First-principles data

α-cristobalite SiO2(101) surface with 4.9 single silanol groups/nm², reaction O-As(NMe2)2* + H2O → O-As(NMe2)(OH)* + HNMe2 (co-reactant's ligand exchange; following O-H* + As(NMe2)3 → O-As(NMe2)2* + HNMe2; the grafted As is bonded to one O of the surface), lateral cell size 1.63 nm² | r2SCAN+rVV10 | E_HOMO (slab, vs. vacuum, after reaction, any gas product removed) -5.75 eV | slab ε_LUMO referenced to the vacuum level (after the step, any evolved gas removed) -1.26 eV | change in outward dipole moment per cell from the pre-reaction to the post-reaction surface (any gaseous product removed) 0.10 e Å
bare m-ZrO2(-111), reaction InMe3 → InMe2* + Me* (dissociative adsorption), lateral cell size 1.33 nm² | r2SCAN+rVV10 | E_HOMO − E_vac of the slab before the reaction step -6.88 eV | lowest unoccupied orbital energy of the unreacted slab on the vacuum scale -2.72 eV | Δμ⊥ of the cell (outward), products adsorbed relative to the surface before the step 0.05 e Å
β-Si3N4(0001) (Cl: 6.0 nm⁻², NH: 6.0 nm⁻²), etch step (*N)2(*NH)SiCl + HF(g) + HF(g) → (*N)(*NH)SiClF + *NH + HF(g) (HF breaking the Si-N back bond (to *N), with a second HF as the proton's relay), 1.50 nm² slab model | r2SCAN+rVV10 (remark: one edge is a state of the slab's back) | E_HOMO − E_vac of the slab before reaction -6.42 eV | slab conduction band minimum (CBM) including surface states, relative to vacuum, before reaction -1.85 eV | highest occupied eigenvalue of the reacted slab, referenced to the vacuum level, with no gas-phase products present -6.52 eV | position of the slab's lowest empty electronic level after the step and loss of any gaseous product (vacuum level set to zero) -1.93 eV
AlN(0001), with three F for every four top Al atoms, etch step *AlF + HCl(g) → *AlF-Cl + H (on 1 N), where Cl is shared with Al (HCl splitting its H-Cl bond), at a site with one Al that starts bonded to F at 1.67, N at 1.91, N at 1.93 and N at 1.93 Å, 1.00 nm² cell | r2SCAN+rVV10 (remark: one edge is a state of the slab's back; the polar slab has an unscreened field) | E_HOMO − E_vac of the slab before reaction -8.38 eV | slab conduction band minimum (CBM) including surface states, relative to vacuum, before reaction -4.92 eV
Si0.5Ge0.5(100)-2×1 with one Cl saturating the dangling bond of each dimer atom, etch step (*Ge)2SiCl2 + Cl2(g) → (*Ge)SiCl3 + *GeCl (Cl2 breaking the Si-Ge back bond; once the site has reacted with 1 Cl2), 1.22 nm² slab cell, reaction at the Si with starting bonds of 2.03 and 2.09 Å to Cl and 2.37 and 2.43 Å to Ge, of which the 2.43 Å one is cleaved | r2SCAN+rVV10 (remark: includes the strain of a crowded layer; its k-points omit Γ, so the gap may be too wide; one random arrangement of the alloy) | E_HOMO − E_vac of the slab before reaction -6.29 eV | slab conduction band minimum (CBM) including surface states, relative to vacuum, before reaction -4.82 eV
(100) silicon with a 2×1 dimer reconstruction and every dimer atom singly H-terminated, etch step (*Si)2(*SiH)SiI + I2(g) → (*Si)(*SiH)SiI2 + *SiI (I2 breaking the Si-Si back bond), 1.18 nm² slab model | r2SCAN+rVV10 (remark: its k-points omit Γ, so the gap may be too wide) | E_HOMO − E_vac of the slab before reaction -5.44 eV | slab conduction band minimum (CBM) including surface states, relative to vacuum, before reaction -3.76 eV
bare amorphous Al2O3, etch step CH3F(g) → CH3 (on 1 O) + F (on 1 Al), with the surface's O-Al and O-Al formed, and O-Al parted (CH3F breaking its C-F bond), 1.11 nm² cell | r2SCAN+rVV10 (remark: one patch of a glass that a learned potential made) | E_HOMO − E_vac of the slab before reaction -7.20 eV | slab conduction band minimum (CBM) including surface states, relative to vacuum, before reaction -2.90 eV | outward dipole moment of the cell at the TS relative to the unreacted surface 0.41 e Å
bare GaSb(110), etch step *SbH + HF(g) → F (on 1 Ga) + *SbH-H (HF splitting its H-F bond; once the site has reacted with 1 HF), 1.58 nm² cell | r2SCAN+rVV10 (remark: its k-points omit Γ, so the gap may be too wide) | E_HOMO − E_vac of the slab before reaction -5.33 eV | slab conduction band minimum (CBM) including surface states, relative to vacuum, before reaction -4.00 eV